First-principles data

Calculations on strontium scandium bismuth sulfide (Sr2Sc2Bi2S) (I4/mmm, #139) with DFT-r2SCAN yield a ΔH_f of -1.29 eV/atom.
With r2SCAN+rVV10, we obtain for the neutral Te self-interstitial in strontium lead telluride (Sr3PbTe4) (Pmmm, #47) (32-atom cell, chemical potentials of the pure elements) (remark: doubtful: it includes the strain energy of another functional's geometry) an E_form of 2.07 eV.
With DFT (LDA), we obtain for the (11-20) surface of ZrCuSn (P-6m2) (8.8 Å film) a work function of 4.43 eV.
With vdW-DF-cx, we obtain for MgCu4Zn3 intermetallic (P4/mmm, #123) a density of electronic states g(E) within roughly 0.4 eV on either side of the Fermi level of 0.252 states/eV per atom.
Calculations on a neutral Co antisite on the Sn site in iron cobalt tin nitride (Fe2CoSnN) (P4/mmm, #123) (simulation box of 30 atoms) with SOGGA11 yield a density of electronic states g(E) within roughly 0.4 eV on either side of the Fermi level of 0.965 states/eV per atom, a spin polarization ratio near the Fermi energy of -18.34 %, a total spin moment per cell of 23.67 μ_B and a largest atomic spin magnetic moment of 1.921 μ_B.
Calculations on černýite (CCdTS) with DFT-HSE06 (remark: doubtful) yield a calculated largest gap near E_F of 1.189 eV. As measured, Cu2CdSnS4 (I-42m) has a band gap of 1.24 eV (stannite, 300 K, direct, average or recommended value).
Calculations on Hf3Fe2Cu (P4/mmm) with MVS yield a density of electronic states g(E) within roughly 0.2 eV on either side of the Fermi level of 0.433 states/eV per atom.
With DFT-PBEsol, we obtain for Na2Ge2BiSbTe6 (Cm, #8) an atomic volume of 29.5 Å3/atom.
With AM05, we obtain for a neutral Sb-on-In antisite (site 7 of 8) in In8P7Sb (R3m) (48-atom cell, from the pure elements) (remark: doubtful: it includes the strain energy of another functional's geometry) an E_form of 1.33 eV.
Calculations on the (010) facet of La3In2Ga2 intermetallic (C2/m, #12) (8.3 Å thick layer) with HSE12 yield a density of electronic states g(E) within roughly 0.2 eV on either side of the Fermi level of 0.555 states/eV per atom.
With HISS, we obtain for the (111) facet of In3Sn intermetallic (Pm-3m, #221) (5.4 Å thick layer) (remark: doubtful: it includes the strain energy of another functional's geometry) a specific surface energy of 0.37 J m-2.
Calculations on La3CoBi intermetallic (R-3m, #166) with DFT-r2SCAN yield a lattice parameter a of 7.520 Å, a unit-cell edge length c of 9.205 Å, a ρ of 7.565 g/cm³, an avg. NN distance r_NN of 2.878 Å and a mean nearest-neighbour (NN) distance of cobalt for a coordination number of 6 of 2.658 Å.